Simulation summary

aqueous [VF(OH)2(H2O)3] (octahedral, triplet) was studied in ωB97M-V/SMD//B3LYP-D4 with no outer waters, where its WBI(V–F) equals 0.46, its smallest V–O(hydroxide) Wiberg bond index (WBI) equals 0.65, its maximum V–OH Wiberg bond index equals 0.73, its lowest V–H2O bond order (Wiberg) equals 0.20 and its maximum V–OH₂ Wiberg bond index equals 0.27.